DFT results

With harmonic transition-state theory on RPBE//rev-vdW-DF2, we obtain for on Ru(101̄1), the step SiHOC(CH₃)(CHC(CH₃)(O))(a) → acac(a) + SiH(a) (acac: acetylacetonate) a log10 of the forward rate constant in s⁻¹ at 200 °C of 9.1, a log10 of the forward rate constant in s⁻¹ at 300 °C of 9.7, a log10 of the forward rate constant in s⁻¹ at 400 °C of 10.2 and a lg(k_rev/s⁻¹) at 300 °C, site-normalised, unit coverages of 2.6.